First-principles data

formula, system, functional, remark, result
the reaction cyclo[CH(CH2CH3)CH2CH2CH2CH2]* → cyclo[C(CH2CH3)CH2CH2CH2CH2]* + H* on Ru(0001), -, harmonic transition-state theory on RPBE//rev-vdW-DF2, "the reactant is unbound in this method, so this means little", log10 of the rate constant of the forward reaction in s⁻¹ at 200 °C -0.3; log10 of the rate constant of the forward reaction in s⁻¹ at 300 °C 1.9; log10 of the rate constant of the forward reaction in s⁻¹ at 400 °C 3.5
dissociation of adsorbed N2H4 into 2 adsorbed NH2 on Mo(110) with 2.7 preadsorbed CH2CHCH2 per nm², 1.12 nm² cell, harmonic transition-state theory on rev-vdW-DF2, this method missed its lab check on clean surfaces' barriers, "log10 of the rate constant of the forward reaction in s⁻¹ at 200 °C 12.4; log10 of the rate constant of the forward reaction in s⁻¹ at 300 °C 12.6; log10 of the rate constant of the forward reaction in s⁻¹ at 400 °C 12.7; log10(k_rev/s⁻¹) at 300 °C, per site at unit coverages -14.4"